Calculated properties

r2SCAN predicts that ZrRhP in Pnma has a magnetic moment per atom of 0.00 Bohr magnetons per atom.
r2SCAN gives In₃Hf₄N₃ in R3̄m a magnetic moment per atom of 0.00 Bohr magnetons per atom.